Calculated properties

We ran r²SCAN+rVV10 on H-covered Al(110) at a coverage of 4.4 H atoms/nm², starting from the clean surface (in-plane supercell area: 0.90 nm2) (remark: a rebuilt layer, which a real surface needn't reach; from a provisional projection) and found that its mean H-Al ICOHP (added H bonded to 2 Al) is -3.14 eV and its mean H-Al bond order ICOBI (added H bonded to 2 Al) is 0.41.